Computed values

When rhombohedral CuNiSn4 [No. 166] is calculated with PET-OMat-S (machine-learned potential) (remark: without LO-TO splitting), the maximum zone-center phonon frequency (no LO-TO splitting) is 146 cm^-1.

When cubic Gd3ScO [No. 221] is calculated with HISS (remark: not the ground state), the magnetic moment per atom is 4.97 μB/atom.

We ran hybrid DFT (HSE06) on rhombohedral MgTe [No. 160] and found that its theoretical bandgap is 3.30 eV. As measured, MgTe (phase not stated) has a band gap of 3.49 eV.

When rhombohedral BaSrF2 [No. 166] (under biaxial strain of +3% in the (0001) plane) is calculated with hybrid DFT (HSE06), the volume is 29.8 Å3/atom.

When tetragonal CsRbTeF4Br2 [No. 119] is calculated with MS2, the volume is 30.1 Å3/atom.

When rhombohedral MoAg2 [No. 166] is calculated with EAM (force field), the Voigt–Reuss–Hill shear modulus is 33.64 GPa, the polycrystalline Young's modulus (Hill) is 91.36 GPa, the single-crystal elastic constant C11 is 166.8 GPa, the single-crystal elastic constant C12 is 98.21 GPa, the single-crystal elastic constant C13 is 64.00 GPa and the single-crystal elastic constant C33 is 180.2 GPa.

When W5Ta4 [C2/m] is calculated with DFT-PBEsol, the lowest q = 0 optical phonon frequency ν_opt (minus sign if imaginary) is 85.50 cm^-1.

We ran r²SCAN+rVV10 on rhombohedral Ni3C and found that its volume is 9.5 Å3/atom.